Relaxed structures from a DFT study of interstitial O near the interface of amorphous SiO2 on amorphous InGaZnO4

They can include metastable forms and reference structures, such as a clean host or a free molecule. Learned potentials proposed many of the starting structures, and made any amorphous part.

A periodic cell (Ga20In20O151Si35Zn20, charge +1, net moment 1 μB), relaxed in r2SCAN:
246
Lattice="11 0 0 0 11 0 0 0 26.3236" pbc="T T T"
O 6.877 4.57 0.054
Si 9.29 10.111 0.109
O 7.597 10.003 0.194
O 4.688 10.32 0.164
O 9.742 0.588 0.403
O 6.701 1.927 0.421
Zn 0.462 5.827 0.542
O 1.541 7.517 0.532
Zn 8.833 2.186 0.599
O 4.619 3.799 0.577
Ga 6.257 0.194 0.731
O 2.134 2.545 0.732
O 2.026 10.449 0.842
In 5.402 5.84 0.941
O 9.567 6.078 0.995
O 6.657 7.5 1.166
O 9.99 9.101 1.201
In 8.652 7.6 1.936
Ga 0.904 8.799 1.89
Zn 3.016 3.924 1.961
O 9.08 3.315 2.143
In 1.905 1.063 2.21
O 1.101 4.808 2.169
O 6.069 10.854 2.508
Zn 4.618 9.44 2.637
O 4.312 5.468 2.697
Ga 10.725 3.688 2.825
O 2.705 8.516 2.823
O 10.944 7.575 3.116
O 6.013 2.93 3.165
O 0.715 10.289 3.215
O 0.464 2.089 3.317
O 3.524 10.986 3.329
O 3.162 2.582 3.428
Zn 7.879 2.607 3.436
Zn 3.674 7.059 3.735
O 8.159 8.605 3.684
Ga 5.584 4.597 3.793
Zn 0.848 6.014 3.837
Zn 7.465 10.373 3.824
O 7.048 5.718 3.894
In 5.072 1.265 3.988
Ga 2.277 9.883 4.143
O 8.573 0.945 4.18
O 5.138 8.301 4.22
O 10.409 4.65 4.446
In 10.66 0.679 4.65
Zn 6.848 7.479 4.85
In 9.965 8.321 4.823
O 2.421 6.235 4.949
Ga 2.584 2.261 5.16
In 8.468 5.025 5.341
O 6.254 10.962 5.29
O 1.746 0.624 5.425
O 7.361 3.265 5.54
O 4.812 4.689 5.469
O 2.633 9.097 5.726
O 4.29 1.929 5.887
O 8.63 7.016 5.871
Zn 5.069 9.393 5.893
O 10.097 10.06 5.868
O 10.161 2.017 6.228
O 1.913 3.631 6.229
Zn 10.947 3.802 6.223
O 0.196 7.206 6.158
In 7.995 1.294 6.283
Ga 3.172 5.048 6.28
Ga 1.925 7.607 6.531
Ga 5.72 3.603 6.709
O 6.235 8.021 6.881
O 9.53 4.839 7.287
In 2.11 10.609 7.287
O 6.255 1.958 7.527
O 2.96 6.421 7.475
Ga 9.962 6.738 7.491
O 4.314 10.205 7.509
Ga 4.675 1.021 7.607
O 6.647 4.954 7.733
O 4.089 4.006 7.908
Ga 7.47 8.943 7.883
Zn 10.002 9.988 7.859
O 7.944 10.771 7.858
Zn 10.584 1.852 8.192
O 1.668 8.764 8.245
O 2.951 1.345 8.286
Zn 5.649 6.649 8.286
O 9.158 8.253 8.259
O 0.409 0.146 8.413
O 8.684 2.25 8.404
Ga 2.565 3.108 8.566
Ga 8.044 4.001 8.587
O 0.734 3.379 8.822
O 0.267 6.341 8.852
Ga 7.202 1.221 9.217
In 2.223 7.077 9.424
O 4.37 7.579 9.462
O 5.372 0.607 9.551
Ga 10.79 4.779 9.643
O 6.774 8.849 9.601
In 4.764 9.567 9.635
Zn 5.112 4.126 9.75
O 6.787 3.116 9.885
O 8.935 4.938 9.921
Zn 1.036 9.83 10.033
O 3.415 3.155 10.316
O 6.09 5.824 10.483
O 10.108 10.07 10.47
O 3.179 5.77 10.733
O 3.095 10.285 10.802
O 7.926 0.58 10.892
In 8.335 9.131 10.9
In 3.816 1.234 10.985
O 0.821 0.894 11.088
Ga 7.803 5.691 11.219
O 1.413 8.181 11.179
O 0.513 4.952 11.344
Ga 4.658 6.691 11.328
Ga 9.838 0.702 11.371
O 9.645 2.552 11.381
Zn 2.376 4.26 11.545
O 1.569 1.78 11.71
O 8.791 7.155 11.694
In 7.571 2.578 11.807
O 4.721 8.393 12.116
O 5.514 2.072 12.153
In 0.277 6.865 12.393
Zn 10.492 3.797 12.562
O 7.473 4.526 12.622
In 2.715 9.036 12.751
O 7.492 9.335 12.819
O 4.526 5.63 13.118
O 9.788 10.954 13.12
O 3.478 1.059 13.263
O 2.391 4.128 13.502
O 2.175 6.849 13.471
Zn 7.836 0.088 13.648
Si 5.048 1.409 13.595
O 10.205 5.483 13.618
Zn 8.494 7.793 13.607
O 10.378 8.374 13.565
Ga 5.716 9.062 13.588
O 5.863 0.009 13.743
O 1.285 10.257 13.675
O 8.177 1.993 13.942
Si 3.078 5.582 13.944
In 5.948 4.318 14.049
Si 10.743 9.91 13.959
O 10.842 2.58 14.054
In 1.881 2.074 14.167
O 6.626 7.666 14.494
O 4.026 9.167 14.57
O 5.23 2.538 14.7
Si 9.427 2.475 14.886
Si 9.763 5.396 15.173
O 9.055 3.967 15.415
O 3.437 5.58 15.52
O 8.682 6.61 15.459
O 10.212 10.051 15.503
O 6.401 5.271 15.73
Si 7.036 6.713 15.754
O 2.063 2.043 16.137
O 0.053 5.566 16.113
Si 4.018 9.667 16.134
O 9.684 1.528 16.16
O 5.324 10.597 16.322
O 2.708 10.511 16.546
O 7.844 10.743 16.485
Si 9.451 10.984 16.579
O 4.386 3.687 17.079
Si 3.597 5.079 17.061
O 6.681 7.428 17.149
O 4.217 8.433 17.146
Si 6.476 0.163 17.281
Si 2.462 0.973 17.252
O 6.303 1.767 17.431
Si 0.566 5.454 17.638
O 2.096 4.93 17.666
Si 5.256 7.484 17.942
Si 4.962 2.504 17.997
O 4.475 6.076 17.994
O 3.801 1.379 18.085
O 9.966 10.706 18.071
O 0.51 6.951 18.262
O 1.293 0.869 18.353
O 10.577 4.481 18.474
O 6.432 10.502 18.758
Si 10.867 0.649 19.043
O 10.026 2.017 19.246
O 5.694 8.056 19.399
O 5.354 3.101 19.453
O 2.534 8.072 19.595
Si 10.314 3.518 19.749
Si 1.092 7.335 19.712
Si 5.808 9.599 19.941
O 4.267 9.955 20.313
O 3.091 3.973 20.446
O 1.287 5.969 20.541
O 0.098 8.331 20.508
O 0.096 10.958 20.47
O 0.627 3.452 20.682
Si 4.674 3.853 20.696
O 9.087 4.07 20.674
O 5.21 5.375 20.876
Si 3.256 8.817 20.851
Si 1.734 4.53 21.096
Si 0.517 9.672 21.334
O 6.643 9.794 21.3
O 2.099 9.583 21.676
O 3.975 7.667 21.756
O 4.933 3.023 22.056
Si 4.956 6.423 22.081
Si 8.792 3.956 22.262
O 6.414 6.988 22.441
O 7.52 3.01 22.531
O 1.883 4.714 22.692
O 10.78 9.768 22.747
Si 6.697 10.38 22.826
O 6.026 0.847 22.937
O 8.835 8.034 22.855
Si 6.084 2.447 23.024
O 10.134 3.437 22.998
O 8.485 5.406 22.973
O 8.284 10.6 23.131
Si 7.799 6.865 23.218
O 4.33 5.574 23.341
Si 9.378 9.458 23.434
Si 2.883 5.065 23.9
O 6.022 9.391 23.891
O 5.769 2.944 24.539
Si 10.539 3.453 24.569
O 2.335 6.351 24.748
O 0.704 2.365 24.828
O 2.942 3.701 24.79
O 7.537 6.894 24.832
O 9.642 9.397 25.02
O 2.811 9.105 25.103
O 2.954 0.929 25.163
O 10.879 4.946 25.163
O 9.1 3.195 25.318
Si 2.212 2.384 25.438
In 8.693 5.285 25.664
Si 2.74 7.588 25.72
In 6.194 8.453 25.658
Si 3.105 10.486 25.938
Si 5.931 3.25 26.115
O 4.296 7.302 26.198

A periodic cell (Ga20In20O151Si35Zn20), relaxed in r2SCAN:
246
Lattice="11 0 0 0 11 0 0 0 26.3236" pbc="T T T"
O 6.87 4.569 0.019
Si 9.3 10.104 0.108
O 7.605 9.999 0.181
O 4.708 10.325 0.154
O 9.739 0.585 0.406
O 6.708 1.925 0.407
O 1.551 7.509 0.545
Zn 8.84 2.186 0.637
O 4.624 3.791 0.576
Zn 0.469 5.814 0.576
Ga 6.273 0.194 0.739
O 2.14 2.537 0.743
In 5.418 5.834 0.946
O 2.047 10.45 0.854
O 9.572 6.073 1.007
O 6.675 7.494 1.174
O 10 9.09 1.193
Ga 0.924 8.785 1.92
Zn 3.027 3.92 1.982
In 8.67 7.594 1.966
In 1.932 1.054 2.231
O 9.089 3.306 2.178
O 1.114 4.8 2.19
O 6.101 10.85 2.514
O 4.336 5.46 2.695
Zn 4.655 9.431 2.678
O 2.724 8.511 2.833
Ga 10.742 3.677 2.856
O 10.945 7.565 3.125
O 6.043 2.925 3.165
O 0.738 10.276 3.237
O 0.47 2.065 3.316
O 3.555 10.973 3.339
O 3.182 2.559 3.422
Zn 7.906 2.601 3.499
Zn 3.697 7.051 3.746
O 8.185 8.62 3.7
Ga 5.625 4.601 3.789
O 7.091 5.727 3.876
Zn 0.851 6.01 3.894
Zn 7.48 10.379 3.865
In 5.099 1.262 4.004
O 8.602 0.934 4.241
O 5.166 8.284 4.235
Ga 2.305 9.88 4.166
O 10.428 4.637 4.467
In 10.699 0.683 4.696
In 9.986 8.335 4.845
Zn 6.87 7.479 4.877
O 2.449 6.246 4.95
Ga 2.622 2.265 5.174
In 8.497 5.033 5.343
O 6.25 10.944 5.303
O 1.792 0.619 5.444
O 7.391 3.268 5.539
O 4.854 4.722 5.453
O 2.685 9.09 5.737
O 4.333 1.948 5.891
O 8.636 7.028 5.876
Zn 5.064 9.382 5.925
O 10.189 10.051 5.918
O 1.929 3.664 6.146
O 0.207 7.167 6.136
In 8.046 1.32 6.346
O 10.209 2.016 6.267
Zn 10.983 3.813 6.297
Ga 3.202 5.061 6.288
Ga 1.924 7.621 6.554
Ga 5.716 3.6 6.703
O 6.257 8.03 6.909
O 9.523 4.852 7.285
In 2.145 10.616 7.328
O 6.284 1.972 7.543
O 2.937 6.419 7.493
Ga 9.974 6.748 7.5
O 4.324 10.214 7.538
Ga 4.712 1.025 7.646
O 4.092 4.03 7.834
O 6.644 4.935 7.766
Ga 7.491 8.963 7.909
Zn 10.091 9.977 7.918
O 7.976 10.782 7.891
O 1.62 8.756 8.199
O 2.982 1.39 8.283
Zn 10.627 1.867 8.254
Zn 5.666 6.661 8.322
O 9.185 8.276 8.26
O 8.719 2.244 8.413
O 0.468 0.176 8.5
Ga 2.601 3.155 8.597
Ga 8.069 3.994 8.593
O 0.754 3.473 8.704
O 0.251 6.37 8.864
Ga 7.236 1.206 9.277
In 2.198 7.116 9.446
O 4.361 7.59 9.464
O 5.382 0.612 9.571
O 6.805 8.864 9.63
Zn 5.212 4.134 9.724
Ga 10.799 4.798 9.655
In 4.79 9.57 9.7
O 6.85 3.098 9.902
O 8.938 4.952 9.919
Zn 1.088 9.935 10.146
O 3.55 3.267 10.252
O 6.078 5.844 10.475
O 10.172 10.132 10.545
O 3.034 10.276 10.73
O 3.079 5.835 10.812
O 7.974 0.568 10.948
In 3.699 1.277 10.931
In 8.373 9.198 10.927
O 1.652 2.027 11.208
Ga 7.799 5.691 11.223
O 1.369 8.217 11.219
O 0.507 4.968 11.336
Ga 4.618 6.683 11.337
O 9.684 2.558 11.394
Ga 10.018 0.743 11.49
Zn 2.388 4.173 11.58
O 8.782 7.165 11.684
In 7.604 2.569 11.839
O 0.937 0.945 11.917
O 5.508 2.056 12.132
O 4.708 8.428 12.089
In 0.285 6.826 12.409
Zn 10.656 3.74 12.591
O 7.414 4.528 12.614
In 2.695 9.009 12.771
O 7.483 9.3 12.827
O 3.48 0.904 13.143
O 4.509 5.707 13.132
O 9.791 10.889 13.222
Si 5.008 1.359 13.541
O 2.331 4.238 13.497
O 2.154 6.951 13.519
Zn 7.81 0.076 13.591
O 10.193 5.431 13.613
Zn 8.447 7.731 13.593
O 10.346 8.29 13.624
Ga 5.696 9.054 13.587
O 5.855 10.978 13.752
O 8.149 1.967 13.941
Si 3.032 5.631 13.937
O 1.245 10.152 13.906
In 1.611 1.378 13.982
In 5.832 4.266 13.992
O 10.816 2.52 14.088
Si 10.668 9.8 14.08
O 6.583 7.668 14.525
O 3.996 9.143 14.575
O 5.165 2.475 14.665
Si 9.399 2.432 14.892
Si 9.734 5.349 15.157
O 9.044 3.918 15.442
O 8.633 6.55 15.42
O 3.41 5.657 15.525
O 10.123 9.932 15.612
O 6.348 5.215 15.669
Si 6.992 6.649 15.73
O 2.103 1.81 15.879
O -0.001 5.565 16.122
O 9.631 1.455 16.156
Si 3.981 9.592 16.151
O 5.245 10.575 16.343
O 7.767 10.706 16.534
O 2.651 10.357 16.642
Si 9.368 10.934 16.63
O 4.314 3.67 17.017
Si 3.556 5.081 17.03
Si 2.405 0.903 17.147
O 4.242 8.347 17.129
O 6.687 7.308 17.171
Si 6.396 0.148 17.293
O 6.224 1.75 17.421
Si 0.529 5.437 17.631
O 2.059 4.919 17.656
Si 4.868 2.49 17.945
O 3.7 1.373 18.023
O 4.451 6.015 18.026
Si 5.262 7.406 17.95
O 9.877 10.697 18.135
O 1.179 0.942 18.198
O 0.468 6.931 18.271
O 10.556 4.461 18.487
O 6.359 10.503 18.779
Si 10.841 0.662 19.019
O 9.987 2.01 19.297
O 5.252 3.083 19.409
O 5.688 8.022 19.398
O 2.5 8.025 19.608
Si 1.04 7.324 19.718
Si 10.296 3.514 19.771
Si 5.772 9.564 19.945
O 4.231 9.902 20.33
O 0.213 10.978 20.424
O 3.065 4.041 20.476
O 0.056 8.355 20.483
O 1.195 5.979 20.59
O 0.613 3.446 20.702
Si 4.646 3.845 20.678
O 9.076 4.079 20.7
O 5.252 5.339 20.881
Si 3.23 8.757 20.864
Si 1.693 4.548 21.125
Si 0.515 9.678 21.313
O 6.612 9.764 21.303
O 2.078 9.508 21.712
O 3.967 7.608 21.753
O 4.915 2.992 22.026
Si 4.966 6.381 22.084
Si 8.778 3.949 22.285
O 7.5 3.007 22.54
O 6.411 6.968 22.461
O 1.849 4.718 22.722
O 10.738 9.817 22.7
Si 6.666 10.36 22.825
O 6.001 0.831 22.925
O 8.835 8.032 22.856
Si 6.059 2.432 23.013
O 10.117 3.422 23.021
O 8.483 5.4 23.003
O 8.25 10.591 23.133
Si 7.8 6.864 23.235
O 4.327 5.53 23.334
Si 9.364 9.467 23.424
Si 2.875 5.055 23.912
O 5.998 9.372 23.893
O 5.741 2.925 24.528
Si 10.539 3.446 24.59
O 0.704 2.355 24.839
O 2.936 3.691 24.798
O 2.352 6.351 24.756
O 7.55 6.908 24.848
O 9.659 9.415 25.005
O 2.819 9.101 25.116
O 2.956 0.923 25.166
O 10.888 4.939 25.177
O 9.107 3.191 25.349
Si 2.212 2.374 25.453
In 8.701 5.286 25.677
Si 2.749 7.585 25.736
In 6.196 8.458 25.675
Si 3.119 10.485 25.948
Si 5.928 3.242 26.103
O 4.308 7.298 26.207

A periodic cell (Ga20In20O151Si35Zn20), relaxed in r2SCAN:
246
Lattice="11 0 0 0 11 0 0 0 26.3236" pbc="T T T"
Si 9.309 10.08 0.132
O 4.758 10.303 0.057
O 7.619 9.978 0.19
O 9.768 0.556 0.423
O 6.741 1.903 0.384
O 1.536 7.49 0.497
Zn 8.853 2.158 0.618
O 4.656 3.754 0.558
Zn 0.453 5.789 0.615
Ga 6.285 0.178 0.726
O 2.175 2.528 0.727
O 2.097 10.461 0.786
In 5.404 5.804 0.913
O 9.544 6.031 0.995
O 6.642 7.473 1.148
O 9.99 9.05 1.211
In 8.627 7.565 1.917
Ga 0.913 8.711 1.908
Zn 2.996 3.895 1.99
In 1.897 1.014 2.185
O 9.055 3.222 2.203
O 1.064 4.736 2.212
O 6.071 10.81 2.484
O 4.31 5.402 2.662
Zn 4.634 9.392 2.654
O 2.71 8.463 2.788
Ga 10.7 3.607 2.882
O 10.963 7.46 3.077
O 0.74 10.246 3.136
O 6.022 2.849 3.153
O 0.468 2.012 3.343
O 3.518 10.943 3.278
O 3.152 2.545 3.441
Zn 7.876 2.482 3.513
Zn 3.67 7.005 3.701
O 8.173 8.563 3.677
Ga 5.576 4.519 3.763
O 7.036 5.638 3.886
Zn 7.403 10.3 3.872
In 5.032 1.222 3.989
Zn 0.787 5.904 3.957
Ga 2.272 9.85 4.12
O 5.154 8.217 4.169
O 8.58 0.816 4.262
O 10.373 4.505 4.52
In 10.668 0.599 4.68
Zn 6.841 7.418 4.835
In 9.984 8.192 4.779
O 2.457 6.132 4.915
Ga 2.553 2.218 5.166
O 6.132 10.89 5.248
O 1.784 0.55 5.397
O 4.801 4.58 5.435
In 8.417 4.944 5.36
O 7.339 3.143 5.559
O 2.745 9.005 5.64
O 8.625 6.956 5.827
O 10.606 9.826 5.782
O 4.262 1.917 5.91
Zn 4.992 9.339 5.889
O 0.251 6.959 6.039
O 1.873 3.581 6.244
Ga 3.18 4.956 6.258
In 7.992 1.23 6.384
O 10.159 1.829 6.354
Zn 10.878 3.631 6.379
Ga 1.979 7.51 6.444
Ga 5.669 3.495 6.71
O 6.183 7.948 6.829
O 9.448 4.769 7.286
In 1.996 10.473 7.255
O 3.219 6.418 7.383
Ga 10.04 6.616 7.446
O 4.237 10.166 7.533
O 8.143 10.447 7.453
Ga 4.51 0.99 7.63
O 6.174 1.823 7.56
O 6.569 4.909 7.644
Zn 10.023 9.768 7.662
Ga 7.502 8.749 7.845
O 4.021 3.913 7.917
Zn 5.269 6.588 7.979
O 1.607 8.561 8.011
O 2.75 1.298 8.234
O 9.199 8.061 8.247
Zn 10.436 1.637 8.445
O 0.303 10.922 8.447
O 8.535 2.208 8.467
Ga 2.422 3.081 8.524
Ga 7.97 4.033 8.575
O 0.572 3.302 8.737
O 0.402 6.165 8.722
Ga 6.846 1.454 9.353
In 2.224 7.129 9.411
O 4.385 7.605 9.447
O 5.05 0.736 9.602
Ga 10.777 4.732 9.645
O 6.828 9.009 9.561
In 4.804 9.602 9.642
O 6.664 3.261 9.912
Zn 4.916 4.191 9.854
O 8.929 4.908 9.92
Zn 0.886 10.039 10.209
O 3.174 3.147 10.318
O 6.12 5.833 10.581
O 3.264 5.737 10.653
O 3.031 10.035 10.706
In 3.141 1.111 10.775
O 7.553 0.672 10.865
O 1.11 0.965 10.932
In 8.248 9.592 10.927
O 10.11 10.3 10.966
O 1.272 8.161 11.072
Ga 7.852 5.797 11.208
Ga 4.703 6.761 11.278
O 0.437 5.034 11.353
O 9.756 2.504 11.556
Zn 2.282 4.356 11.559
O 8.835 7.281 11.667
In 7.717 2.604 11.767
Ga 10.611 0.887 11.947
O 4.748 8.455 12.077
In 0.086 7.017 12.337
O 5.723 2.602 12.429
Zn 10.256 4.031 12.584
O 7.72 4.578 12.614
In 2.684 8.996 12.65
O 3.484 1.188 12.884
O 7.463 9.472 12.877
O 4.544 5.76 13.116
Si 4.987 1.532 13.431
O 2.169 6.979 13.408
O 9.81 0.043 13.505
O 0.633 1.904 13.533
O 2.392 4.328 13.515
Zn 8.419 7.875 13.547
Ga 5.699 9.152 13.547
O 5.829 0.179 13.637
Zn 7.831 0.196 13.738
O 10.198 5.614 13.696
O 10.278 8.384 13.744
O 1.281 10.085 13.682
In 5.929 4.267 13.818
Si 3.103 5.764 13.932
O 8.109 2.095 14.111
O 10.782 2.906 14.194
Si 10.773 9.875 14.165
In 2.492 2.422 14.417
O 6.592 7.667 14.399
O 4.057 9.258 14.534
O 4.68 2.547 14.679
Si 9.354 2.537 15.044
Si 9.743 5.505 15.24
O 6.351 5.21 15.533
O 3.4 5.72 15.532
O 8.604 6.635 15.528
O 9.108 4.045 15.56
Si 6.951 6.672 15.643
O 10.405 10.01 15.763
Si 4.048 9.758 16.088
O 9.757 1.543 16.232
O 0.032 5.73 16.167
O 1.941 2.18 16.314
O 5.416 10.6 16.287
O 2.781 10.679 16.47
O 7.916 10.792 16.507
Si 9.53 10.997 16.681
O 6.554 7.379 17.035
O 4.374 3.781 17.076
Si 3.563 5.166 17.054
O 4.154 8.534 17.131
Si 6.525 0.227 17.254
Si 2.466 1.053 17.311
O 6.306 1.837 17.336
O 2.071 4.972 17.663
Si 0.565 5.555 17.668
Si 5.195 7.557 17.893
Si 4.988 2.584 17.957
O 4.393 6.167 18.022
O 3.834 1.457 18.105
O 9.938 10.77 18.218
O 0.573 7.043 18.316
O 1.35 0.79 18.445
O 10.567 4.593 18.512
O 6.46 10.625 18.757
Si 10.908 0.69 19.137
O 10.109 2.092 19.273
O 5.723 8.15 19.314
O 5.437 3.174 19.402
O 2.615 8.17 19.628
Si 10.352 3.6 19.768
Si 1.187 7.412 19.751
Si 5.871 9.665 19.913
O 3.149 3.967 20.406
O 4.353 10.03 20.363
O 0.125 0.034 20.588
O 1.423 6.04 20.558
O 0.192 8.395 20.563
O 0.675 3.539 20.68
Si 4.735 3.883 20.66
O 9.126 4.12 20.711
O 5.224 5.416 20.86
Si 3.339 8.893 20.894
Si 1.821 4.574 21.077
O 6.75 9.791 21.254
Si 0.596 9.731 21.403
O 2.185 9.662 21.723
O 4.057 7.722 21.777
O 5.011 3.034 22.005
Si 5.011 6.45 22.084
Si 8.846 3.967 22.297
O 6.493 6.974 22.409
O 7.578 3.014 22.547
O 1.974 4.71 22.671
O 10.869 9.763 22.823
Si 6.778 10.369 22.788
O 6.093 0.835 22.872
O 8.907 8.029 22.857
Si 6.134 2.434 22.995
O 10.189 3.439 23.017
O 8.537 5.405 23.042
O 8.361 10.598 23.111
Si 7.851 6.882 23.235
O 4.396 5.595 23.345
Si 9.44 9.451 23.455
O 6.106 9.368 23.84
Si 2.942 5.078 23.895
O 5.783 2.901 24.507
Si 10.592 3.442 24.594
O 2.361 6.369 24.697
O 0.765 2.356 24.822
O 2.987 3.72 24.792
O 7.564 6.923 24.839
O 9.668 9.376 25.04
O 3.024 0.945 25.12
O 2.84 9.099 25.067
O 10.925 4.933 25.187
O 9.156 3.167 25.337
Si 2.273 2.386 25.434
In 8.717 5.269 25.631
In 6.183 8.466 25.649
Si 2.746 7.587 25.699
Si 3.159 10.49 25.888
Si 5.96 3.22 26.084
O 4.298 7.286 26.184
O 6.891 4.557 26.309

A periodic cell (Ga20In20O151Si35Zn20, charge +1, net moment 1 μB), relaxed in r2SCAN:
246
Lattice="11 0 0 0 11 0 0 0 26.3236" pbc="T T T"
O 6.886 4.561 0.039
Si 9.291 10.104 0.118
O 7.599 9.999 0.215
O 4.696 10.319 0.172
O 9.752 0.582 0.396
O 6.717 1.921 0.426
O 1.552 7.511 0.536
Zn 8.845 2.182 0.598
O 4.634 3.784 0.579
Zn 0.47 5.819 0.556
Ga 6.262 0.192 0.745
O 2.145 2.546 0.746
In 5.414 5.832 0.927
O 2.032 10.45 0.851
O 9.573 6.068 1.005
O 6.677 7.485 1.155
O 9.999 9.099 1.208
In 8.665 7.594 1.948
Ga 0.909 8.792 1.897
Zn 3.025 3.924 1.972
In 1.913 1.058 2.221
O 9.1 3.281 2.164
O 1.105 4.8 2.183
O 6.072 10.858 2.524
Zn 4.624 9.442 2.645
O 4.328 5.458 2.687
Ga 10.741 3.671 2.846
O 2.71 8.514 2.824
O 10.939 7.574 3.122
O 6.033 2.915 3.177
O 0.721 10.284 3.236
O 3.524 10.986 3.343
O 0.494 2.082 3.36
O 3.181 2.584 3.445
Zn 7.894 2.577 3.455
Zn 3.686 7.052 3.719
O 8.164 8.61 3.69
Ga 5.6 4.589 3.784
O 7.064 5.707 3.888
Zn 0.833 6.013 3.859
Zn 7.455 10.369 3.853
In 5.075 1.264 4.007
O 8.582 0.925 4.226
O 5.148 8.292 4.217
Ga 2.286 9.87 4.152
O 10.42 4.625 4.467
In 10.672 0.668 4.687
In 9.964 8.329 4.835
O 2.436 6.222 4.926
Zn 6.855 7.471 4.851
Ga 2.582 2.257 5.166
In 8.475 5.008 5.34
O 6.238 10.957 5.313
O 1.76 0.619 5.465
O 4.833 4.684 5.463
O 7.365 3.248 5.565
O 2.67 9.085 5.729
O 4.284 1.925 5.912
O 8.629 7.002 5.859
Zn 5.054 9.379 5.905
O 10.14 10.046 5.915
O 0.2 7.158 6.117
In 8.007 1.291 6.33
O 10.176 2.007 6.261
O 1.938 3.625 6.26
Zn 10.959 3.795 6.262
Ga 3.191 5.058 6.256
Ga 1.913 7.604 6.522
Ga 5.731 3.606 6.723
O 6.238 8.026 6.885
O 9.522 4.83 7.291
In 2.115 10.597 7.315
O 2.948 6.412 7.461
Ga 9.964 6.729 7.474
O 4.308 10.215 7.534
Ga 4.68 1.023 7.606
O 6.252 1.958 7.57
O 6.664 4.952 7.742
O 4.122 4.026 7.902
Ga 7.478 8.937 7.896
Zn 10.004 9.992 7.922
O 7.937 10.769 7.893
Zn 10.587 1.847 8.23
O 9.161 8.239 8.232
O 1.616 8.737 8.191
Zn 5.647 6.628 8.265
O 2.97 1.37 8.365
O 8.686 2.24 8.428
O 0.438 0.153 8.466
Ga 2.573 3.171 8.523
Ga 8.061 4.002 8.598
O 0.737 3.405 8.776
O 0.264 6.334 8.83
Ga 7.187 1.239 9.28
In 2.209 7.091 9.406
O 4.378 7.565 9.425
O 5.349 0.614 9.631
Ga 10.792 4.783 9.64
O 6.779 8.841 9.616
In 4.786 9.548 9.655
Zn 5.149 4.102 9.784
O 6.822 3.114 9.92
O 8.942 4.936 9.941
Zn 0.969 9.798 10.046
O 3.434 3.216 10.307
O 10.018 10.065 10.411
O 6.087 5.811 10.494
In 3.545 1.184 10.733
O 3.015 10.181 10.676
O 3.147 5.834 10.754
O 7.889 0.605 10.971
In 8.281 9.146 10.969
O 1.425 1.805 11.208
Ga 7.803 5.698 11.239
O 1.336 8.152 11.15
O 0.793 0.66 11.334
O 0.531 4.948 11.326
Ga 4.66 6.709 11.3
Ga 9.816 0.658 11.414
O 9.72 2.516 11.368
Zn 2.399 4.297 11.542
O 8.764 7.179 11.707
In 7.684 2.649 11.848
O 4.706 8.425 12.068
O 5.648 2.464 12.411
In 0.234 6.848 12.388
Zn 10.636 3.719 12.563
O 7.509 4.582 12.666
In 2.677 9.007 12.7
O 3.386 1.144 12.923
O 7.447 9.351 12.901
O 4.5 5.685 13.11
O 9.755 10.863 13.137
Si 4.91 1.463 13.491
O 2.361 4.236 13.504
O 2.157 6.925 13.48
O 5.771 0.1 13.606
O 10.261 5.413 13.602
Zn 8.442 7.762 13.64
O 10.325 8.305 13.597
Ga 5.681 9.057 13.575
Zn 7.781 0.131 13.669
O 1.273 10.13 13.695
In 5.796 4.17 13.903
O 8.293 1.982 13.961
O 0.017 2.511 14.041
Si 3.073 5.68 13.955
Si 10.728 9.836 13.983
In 2.19 2.295 14.349
O 6.54 7.581 14.45
O 4.032 9.197 14.54
O 4.621 2.498 14.703
Si 9.593 2.421 14.878
Si 9.78 5.357 15.144
O 9.204 3.89 15.446
O 8.61 6.496 15.369
O 3.411 5.622 15.535
O 10.219 9.968 15.535
O 6.346 5.101 15.583
Si 6.958 6.556 15.652
O 0.024 5.658 16.117
Si 4.058 9.676 16.11
O 9.82 1.469 16.151
O 1.936 2.019 16.283
O 5.382 10.591 16.267
O 2.759 10.522 16.538
O 7.877 10.795 16.471
Si 9.497 10.952 16.587
O 4.328 3.703 17.11
Si 3.555 5.103 17.077
O 6.656 7.238 17.081
O 4.269 8.434 17.104
Si 6.497 0.196 17.251
Si 2.464 0.931 17.326
O 6.282 1.8 17.367
Si 0.525 5.492 17.638
O 2.05 4.95 17.659
Si 5.275 7.455 17.908
Si 4.954 2.518 17.992
O 4.421 6.092 18.024
O 3.821 1.367 18.11
O 9.974 10.674 18.094
O 0.482 6.975 18.293
O 1.35 0.72 18.467
O 10.548 4.5 18.466
O 6.447 10.548 18.734
Si 10.873 0.605 19.079
O 10.079 2.009 19.212
O 5.763 8.073 19.33
O 5.381 3.105 19.442
O 2.535 8.092 19.581
Si 10.326 3.512 19.73
Si 1.103 7.342 19.728
Si 5.839 9.608 19.9
O 4.295 9.949 20.268
O 3.111 3.954 20.444
O 1.334 5.974 20.541
O 0.02 10.946 20.536
O 0.12 8.321 20.556
O 0.641 3.463 20.661
Si 4.696 3.851 20.689
O 9.095 4.031 20.668
Si 3.272 8.835 20.827
O 5.217 5.378 20.864
Si 1.756 4.526 21.088
O 6.662 9.788 21.27
Si 0.53 9.671 21.37
O 3.996 7.681 21.727
O 2.127 9.621 21.654
O 4.966 3.024 22.049
Si 4.965 6.43 22.067
Si 8.812 3.941 22.259
O 6.426 6.985 22.43
O 7.547 2.994 22.548
O 1.897 4.699 22.688
O 8.853 8.021 22.848
O 10.832 9.73 22.807
Si 6.729 10.369 22.8
O 6.051 0.833 22.914
Si 6.105 2.432 23.021
O 10.157 3.438 23
O 8.498 5.398 22.951
O 8.32 10.588 23.094
Si 7.812 6.854 23.204
O 4.333 5.584 23.326
Si 9.397 9.44 23.439
Si 2.891 5.067 23.895
O 6.065 9.385 23.879
O 5.775 2.915 24.538
Si 10.555 3.457 24.573
O 2.343 6.356 24.739
O 0.72 2.37 24.839
O 2.954 3.71 24.799
O 7.547 6.88 24.819
O 9.614 9.375 25.031
O 2.818 9.108 25.111
O 2.967 0.933 25.176
O 10.892 4.951 25.167
O 9.117 3.196 25.322
Si 2.227 2.39 25.45
In 8.705 5.286 25.665
Si 2.748 7.587 25.721
In 6.218 8.449 25.651
Si 3.113 10.488 25.948
Si 5.943 3.237 26.111
O 4.308 7.3 26.192
